Computed values

Within r²SCAN shifted to the HSE06 gap, Ba2Bi2CuMgF14 (C2/c) is found to have an onset of direct absorption at 1 per μm of 7.26 eV, a calculated onset above band gap of 2.49 eV, an onset of direct absorption at 10 per μm of 8.10 eV, a direct absorption at 589 nm of 0.00 per μm and an efficiency of an ideal solar cell 0.5 μm thick by direct absorption of 0.0 %.